Calculated properties

Within PET-OMat-S (machine-learned potential), CaYPt2 (space group P4/mmm) (-1.5% uniaxial strain along [001]) is found to have a strain energy of 1.131 meV atom⁻¹ and a tension-positive uniaxial stress of -1.099 GPa.

Within DFT-HSE06, tetragonal strontium dicarbide (space group I4/mmm) (-2.4% biaxial strain in the (110) plane) is found to have a computed min. direct gap of 3.724 eV, a strain energy of 11.49 meV atom⁻¹ and a mean in-plane stress (negative in compression) of -4.228 GPa.

Within OFR2, Ru3ZnSiGe (space group I4/mmm) (remark: doubtful: it includes the strain energy of another functional's geometry) is found to have a ΔE_mix vs. P4/mmm Ru3ZnSi2 and P4/mmm Ru3ZnGe2 of 13.38 meV atom⁻¹.

Within DFT-PBEsol, Ti2NbSi2 (space group P4/mbm) is found to have a volume per atom of 15 Å³/atom.